Computed values

Crystal  Symmetry  Functional  Result  experiment
In4GaAlAs6  P3m1, #156  r2SCAN  calculated band gap 0.21 eV  -
stannite Cu2ZnGeS4  -  PBE  calculated band gap 0.45 eV  band gap = 2.25 eV (stannite, 300 K, direct)
MgH4ZnO4  P2/m, #10  PBE+D3(BJ)  lattice constant a 4.571 Å; lattice constant b 3.183 Å; lattice constant c 5.508 Å; density 3.268 g/cm³; mean distance to the nearest neighbour 1.200 Å; β of the conventional cell 90.07 °  -
Pb2ZrRuO6  I4mm, #107  SevenNet-l3i5 (machine-learned potential)  volume 13.7 Å³ per atom  -